{"formula": "NaLiMgSe2", "sg": "P3m1, trigonal", "xc": "PET-OMat-S (machine-learned potential)", "formation energy [eV per atom]": -1.23}
{"formula": "Ta2Nb3W", "sg": "Cmmm, orthorhombic", "xc": "r²SCAN", "formation energy [eV per atom]": -0.02}
{"formula": "ordered HfCl2I1.5Br0.5", "sg": "P1, triclinic", "xc": "PET-OMat-S+D3(BJ) (machine-learned potential)", "formation energy [eV per atom]": -1.74}
{"formula": "ordered Mg0.5Zn0.5NaF3", "sg": "Fm-3m, cubic", "xc": "vdW-DF3-opt1", "formation energy [eV per atom]": -2.93}
{"formula": "ordered AsSbS1.5Se1.5", "sg": "R3m, rhombohedral", "xc": "PET-OMAD-S+D3(BJ) (machine-learned potential)", "formation energy [eV per atom]": -0.22}
{"formula": "ordered Mg0.8Zn0.2S", "sg": "R3m, rhombohedral", "xc": "AM05", "formation energy [eV per atom]": -1.20}
{"formula": "LiNbO3-type ZnGeO3", "sg": "R3c, rhombohedral", "xc": "HSE", "remark": "doubtful: it includes the strain energy of another functional's geometry", "formation energy [eV per atom]": -1.61}
{"formula": "TiIn3", "sg": "I4/mmm", "xc": "GGA-PBEsol", "formation energy [eV per atom]": -0.11}
{"formula": "PbSnO3", "sg": "R-3c, rhombohedral", "xc": "GGA-PBEsol", "formation energy [eV per atom]": -1.46}
{"formula": "Zn2InN", "sg": "R-3m, rhombohedral", "xc": "RPA@r2SCAN", "formation energy [eV per atom]": 0.14}
{"formula": "Nb2WO8", "sg": "Cm, monoclinic", "xc": "r²SCAN", "formation energy [eV per atom]": -2.67}
{"formula": "HfZr2BC", "sg": "C2/c, monoclinic", "xc": "GGA-PBEsol", "remark": "doubtful: it relaxed to a cell whose proportions differ from the given one's by over 8%", "formation energy [eV per atom]": -0.58}
{"formula": "ZrRuZnIn", "sg": "F-43m, cubic", "xc": "SevenNet-l3i5 (machine-learned potential)", "formation energy [eV per atom]": -0.24}
{"formula": "Sr4As2O", "sg": "I4mm, tetragonal", "xc": "TM", "formation energy [eV per atom]": -1.68}
{"formula": "ordered ZnSnSe0.5Te1.5", "sg": "R3m, rhombohedral", "xc": "r²SCAN", "formation energy [eV per atom]": -0.27}
{"formula": "Zr4O", "sg": "Pm-3m, cubic", "xc": "MACE-MPA-0 (machine-learned potential)", "formation energy [eV per atom]": -1.13}
{"formula": "CaHfO3", "sg": "R3c, rhombohedral", "xc": "r²SCAN", "remark": "doubtful: two programs disagree under PBEsol", "formation energy [eV per atom]": -3.64, "observed": "CaHfO3 (Pnma): formation enthalpy -433 kcal/mol, or -3.755 eV/atom (298 K)"}
{"formula": "Hf4W", "sg": "I4/m", "xc": "DFT-LDA", "remark": "doubtful: it includes the strain energy of another functional's geometry", "formation energy [eV per atom]": 0.05}
{"formula": "TlRbSe", "sg": "F-43m, cubic", "xc": "RPA@r2SCAN", "formation energy [eV per atom]": -0.75}
{"formula": "TiSnPtSe6", "sg": "P312, trigonal", "xc": "DFT-LDA", "remark": "doubtful: it relaxed to a cell whose proportions differ from the given one's by over 8%", "formation energy [eV per atom]": -0.54}
{"formula": "Pb3HgSTe3", "sg": "Amm2, orthorhombic", "xc": "PET-OMAD-S (machine-learned potential)", "formation energy [eV per atom]": -0.30}
{"formula": "MnPtCl6", "sg": "R-3", "xc": "r²SCAN", "formation energy [eV per atom]": -0.95}
{"formula": "double perovskite Ba2CdTeO6", "xc": "GGA-PBEsol", "formation energy [eV per atom]": -2.05}
{"formula": "Y2PtSi", "sg": "Amm2", "xc": "HSE", "formation energy [eV per atom]": -1.17}
{"formula": "CaPtSn2Si", "sg": "I4mm, tetragonal", "xc": "r²SCAN", "formation energy [eV per atom]": -0.56}
{"formula": "Cu2SnSTe2", "sg": "Cmc21, orthorhombic", "xc": "GGA-PBEsol", "formation energy [eV per atom]": -0.15}
{"formula": "RbScZnBr6", "sg": "P312, trigonal", "xc": "r²SCAN", "formation energy [eV per atom]": -1.77}
{"formula": "NiPd3O4", "sg": "Fmmm, orthorhombic", "xc": "GGA-PBEsol", "remark": "doubtful: two programs disagree under PBEsol", "formation energy [eV per atom]": -0.62}
{"formula": "Co4RuWSi4", "sg": "Cmmm, orthorhombic", "xc": "GGA-PBEsol", "formation energy [eV per atom]": -0.20}
{"formula": "Hf2AuAg3", "sg": "P4mm, tetragonal", "xc": "PET-OMat-S (machine-learned potential)", "formation energy [eV per atom]": -0.18}
{"formula": "Sc4AuZn3", "sg": "P4/mmm, tetragonal", "xc": "r²SCAN", "formation energy [eV per atom]": -0.55}
{"formula": "PtGaGe", "sg": "F-43m, cubic", "xc": "DFT-LDA", "formation energy [eV per atom]": -0.51}